Computed values

formula	case	theory	remark	O 1s chemical shift in binding energy, referenced to the average of all O sites in the defect-free film [eV]
underdense amorphous InGaZnO4 of density 5.53 g/cm³	O atom (of a hydroxyl; neighbours Ga at 1.90 Å (which has 4 O), Ga at 1.97 Å (6 O); H at 1.021 Å; 1.02 Å from the defect) at interstitial H (charge -1; as a hydroxyl; nearest metals Ga at 2.4 Å, Ga at 2.5 Å, Zn at 2.5 Å, Zn at 2.7 Å and In at 2.9 Å)	LAK ΔSCF on r2SCAN geometries	a learned potential made the glass; metals trap two of the electrons, and in HSE06 such forms are almost never as stable as charge +1; includes a lasting rearrangement of the glass; without the cell's charged background, about 0.2 eV higher per unit of positive charge	1.05